Computed values

According to r2SCAN, TlPuVO6 (space group C2, No. 5) has an effective DOS Nv (T = 300 K) of 9.2e+20 per cm³, a splitting between the top valence band and the next same-spin band of 0.12 eV and a magnitude of the VBM offset between spin channels of 0.14 eV.
At the r2SCAN level, CrCo4Ga3 (space group P4/mmm, No. 123) shows a bare plasma frequency ωpl of 2.76 eV, a r.m.s. Fermi speed of 2.64 ×10⁵ m/s, a bulk resistivity × electron mean free path of 22.1 ×10⁻¹⁶ Ω m², an ωp,min of 1.10 eV, a highest plasma frequency ωp in any direction of 3.29 eV and a ρλ product along the best axis of 15.5 ×10⁻¹⁶ Ω m².
According to r2SCAN+rVV10, K2YUTe4 (space group P2/m, No. 10) has a net magnetization of 0.0 Bohr magnetons per atom.
According to r2SCAN, Mn2PtSb6 (space group P-31m) has a bare plasma frequency ωpl of 2.46 eV, a r.m.s. Fermi speed of 4.22 ×10⁵ m/s, a bulk resistivity × electron mean free path of 36.0 ×10⁻¹⁶ Ω m², an ωp,min of 2.34 eV, a highest plasma frequency ωp in any direction of 2.69 eV and a ρλ product along the best axis of 31.2 ×10⁻¹⁶ Ω m².
According to r2SCAN, Sr2LaGaO5 (space group Fmmm, No. 69) has a CBM effective mass of 2.30 m₀.
At the r2SCAN level, Zr2PdZn2 (space group P4/mbm, No. 127) shows an ε″ (interband, 0.5 eV) of 52, an ε″ (interband, 0.75 eV) of 48, an ε″ (interband, 1 eV) of 29, an ε″ (interband, 1.25 eV) of 25, an ε″ (interband, 1.5 eV) of 24 and an ε″ (interband, 2 eV) of 20.
According to r2SCAN + spin-orbit coupling, ordered Rb0.5K0.5InCl4 (space group I-4, No. 82) has a SOC-induced valence-band spin splitting of 0.00 meV and a conduction band spin-splitting energy of 0.00 meV.
According to r2SCAN+U, CuPtO2 (space group Pmna, No. 53) has a net magnetization of 0.0 Bohr magnetons per atom.
According to r2SCAN, SrAu4Ga8Si (space group P4mm, No. 99) has an ε″ (interband, 0.5 eV) of 109, an ε″ (interband, 0.75 eV) of 52, an ε″ (interband, 1 eV) of 41, an ε″ (interband, 1.25 eV) of 27, an ε″ (interband, 1.5 eV) of 23 and an ε″ (interband, 2 eV) of 22.
At the r2SCAN level, Li2ZnSiSe4 (space group I-4, No. 82) shows a shortest Si–Se distance of 2.28 angstrom, a shortest Zn–Se distance of 2.45 angstrom and a shortest Li–Se distance of 2.52 angstrom.
At the r2SCAN+rVV10 level, La6BiAs2Se3 (space group C2/m, No. 12) shows a mean energy of the filled bismuth 6p states measured from the Fermi level of -2.25 eV, a number of electrons in occupied 4s states per As atom of 1.5, a mean energy of the filled arsenic 4s states measured from the Fermi level of -10.59 eV, a number of electrons in occupied 4p states per As atom of 3.8, a mean energy of the filled arsenic 4p states measured from the Fermi level of -2.63 eV and a number of electrons in occupied 4p states per Se atom of 4.5.
According to r2SCAN, BaPdGeSi2 (space group I4mm, No. 107) has an optical dielectric constant (real part, 633 nm) of 2.5 and an imaginary permittivity ε″ at 633 nm of 13.
According to r2SCAN, V6PtSb (space group Pm-3) has a shortest V–V bond length of 2.37 angstrom, a shortest V–Pt distance of 2.71 angstrom and a shortest V–Sb distance of 2.73 angstrom.
According to r2SCAN, dititanium oxide (space group Pnnm, No. 58) has a CIELAB lightness L* of 77, an a* value of 0.00, a CIE 1976 b* coordinate of 3 and a C* of 3.
According to r2SCAN, K2B4O5(OH)4·H2O (space group P-1, No. 2) has a rigidity modulus of 14.3 GPa, a Young's modulus E of 37.5 GPa, a Poisson's ratio (μ) of 0.31, a density of 2.14 g/cc, an incompressibility K of 33.3 GPa and a universal anisotropy index (5G_V/GR + KV/KR − 6) of 0.71.
At the r2SCAN level, CaZnSi (space group P63/mmc) shows a number of electrons in occupied 3d states per Zn atom of 9.9, a mean energy of the filled zinc 3d states measured from the Fermi level of -7.56 eV, a number of electrons in occupied 3p states per Si atom of 4.2 and a mean energy of the filled silicon 3p states measured from the Fermi level of -2.16 eV.
At the r2SCAN level, FeNiGaAl (space group F-43m) shows a largest on-site spin moment (sphere-integrated) of 1.86 μB.
According to r2SCAN, RaZnAm2O5 (space group I4/mcm, No. 140) has an average volume per atom of 15 Å3/atom.
At the r2SCAN + spin-orbit coupling level, K2HAsO4·6H2O (space group Cc, No. 9) shows a SOC-induced valence-band spin splitting of 0.00 meV and a conduction band spin-splitting energy of 0.00 meV.
According to r2SCAN, CrRh5Pt2 (space group I4/mmm, No. 139) has a net magnetization of 0.1 Bohr magnetons per atom.
According to r2SCAN, Sr3B2S6 (space group C2/c) has a C11 of 62.1 GPa, a C12 of 23.9 GPa, a C13 of 28.2 GPa, a C22 of 79.8 GPa, a C23 of 23.7 GPa and a C33 of 61.3 GPa.
At the r2SCAN level, NiHf2N2 (space group I4/mmm, No. 139) (remark: metallic, and in good metals electrons carry most of the heat) shows a K/μ of 1.69, a longitudinal sound velocity vL of 6.05 km s⁻¹, a vt of 3.48 km s⁻¹, a mean sound speed of 3.86 km s⁻¹, a Debye temperature (ΘD) of 507 K and a κ_min of 1.4 W/(m K).
According to r2SCAN+rVV10, Tm(OH)2Br (space group P21/m) has a shortest O–H distance of 0.97 angstrom, a shortest Tm–O distance of 2.27 angstrom and a shortest H–Br distance of 2.60 angstrom.
According to r2SCAN, MnV3Se6 (space group R3, No. 146) has a mean Bader effective charge QB of Mn of 1.18 e, a mean Bader effective charge QB of V of 1.37 e and a mean Bader effective charge QB of Se of -0.88 e.